Computed values

compound	case	theory	remark	result
adsorbate-free cubic-phase TaN(100) with structural distortion	surface Ta atom (bonded to 5 N, and to O of the adsorbate; 0.6 Å below the adsorbate-free surface's top heavy atom) beside reacted acetic acid (split into C2H3O (on Ta) and OH (on Ta)), 0.65 nm⁻² coverage	r2SCAN ΔSCF on r2SCAN+rVV10 geometries	its lab check passed, but had no case like this; the thin slab distorts; the surface is metastable, as it has a lower form; the slab is probably too thin, so it may be 0.4 eV off; its calibration, in a metal, may not carry over; other products may be lower	Ta 4f7/2 binding energy (referenced to the Fermi level, calibrated to one measured line) 23.89 eV
bare Ta(110)	surface Ta atom (bonded to 10 Ta, and to C and O of the adsorbate; 0.1 Å above the adsorbate-free surface's top heavy atom; one of 4 alike) beside the adsorbed product of the step Ru(dmbd)(CO)3 → Ru(dmbd)(CO)2* + CO* (dmbd = 2,3-dimethylbutadiene), coverage 0.81 per nm²	RPBE ΔSCF on r2SCAN+rVV10 geometries	its lab check passed, but had no case like this; the product may have lower forms	Ta 4f7/2 binding energy (referenced to the Fermi level, calibrated to one measured line) 22.20 eV; EB(Ta 4f7/2) − EB(substrate Ta 4f7/2) 0.64 eV
OH-terminated α-quartz SiO2(0001) with 9.7 OH nm⁻² as geminal silanols	Ta atom (bonded to 5 Cl, and to O of the surface) of intact adsorbed TaCl5, 0.70 nm⁻² coverage	r2SCAN ΔSCF on r2SCAN+rVV10 geometries	its lab check passed, but had no case like this; its calibration, in a metal, may not carry over; less sure for a transition metal in a compound	Ta 4f7/2 XPS binding energy referred to the vacuum level of the surface before adsorption and calibrated to a single measured peak 33.04 eV
clean Rh(111)	Ta atom (in C8H24N4Ta; bonded to 4 N, and to Rh of the surface) of reacted Ta(NMe2)5 (split into C8H24N4Ta (on Rh) and C2H6N (on Rh)), 1.01 nm⁻² coverage	r2SCAN ΔSCF on r2SCAN+rVV10 geometries	its lab check passed, but had no case like this; its calibration, in a metal, may not carry over; other products may be lower; less sure for a transition metal in a compound	Ta 4f7/2 binding energy (referenced to the Fermi level, calibrated to one measured line) 24.09 eV
(2×2)-O/Ru(0001) (0.25 ML, hcp hollow)	Ta atom (bonded to 5 Cl, and to O of the surface) of intact adsorbed TaCl5, 0.99 nm⁻² coverage	RPBE ΔSCF on r2SCAN+rVV10 geometries	its lab check passed, but had no case like this; its calibration, in a metal, may not carry over; less sure for a transition metal in a compound	Ta 4f7/2 binding energy (referenced to the Fermi level, calibrated to one measured line) 24.48 eV
surface-hydroxylated (0001) α-Al2O3 (areal density of bridging OH = 15.3 nm⁻²)	Ta atom (bonded to 5 Cl, and to O of the surface) of intact adsorbed TaCl5, 0.73 nm⁻² coverage	r2SCAN ΔSCF on r2SCAN+rVV10 geometries	its lab check passed, but had no case like this; its calibration, in a metal, may not carry over; a bond of the surface opens; less sure, as electrons probably drifted into a level that the hole pulls down; less sure for a transition metal in a compound	Ta 4f7/2 XPS binding energy referred to the vacuum level of the surface before adsorption and calibrated to a single measured peak 31.35 eV
bare CoSi2(111), ending in a Si-Co-Si trilayer	Ta atom (bonded to 5 Cl, and to Co and 3 Si of the surface) of intact adsorbed TaCl5, coverage 0.91 per nm²	r2SCAN ΔSCF on r2SCAN+rVV10 geometries	its lab check passed, but had no case like this; its calibration, in a metal, may not carry over; at best metastable, as a reacted form is lower; less sure for a transition metal in a compound	Ta 4f7/2 binding energy (referenced to the Fermi level, calibrated to one measured line) 24.78 eV
bare Si(100), with buckled dimers (p(2×2))	Ta atom (bonded to 5 N) of intact adsorbed Ta(NMe2)5, coverage 0.85 per nm²	r2SCAN ΔSCF on r2SCAN+rVV10 geometries	its lab check passed, but had no case like this; partly dissociated, with a bond stretched by over 18%; its calibration, in a metal, may not carry over; at best metastable, as a reacted form is lower; less sure, as electrons probably drifted into a level that the hole pulls down; less sure for a transition metal in a compound	Ta 4f7/2 XPS binding energy referred to the vacuum level of the surface before adsorption and calibrated to a single measured peak 30.80 eV
pristine RuAl(110)	Ta atom (bonded to 5 F, and to 2 Ru and Al of the surface) of intact adsorbed TaF5, 1.00 nm⁻² coverage	r2SCAN ΔSCF on r2SCAN+rVV10 geometries	its lab check passed, but had no case like this; its calibration, in a metal, may not carry over; less sure for a transition metal in a compound	Ta 4f7/2 binding energy (referenced to the Fermi level, calibrated to one measured line) 25.43 eV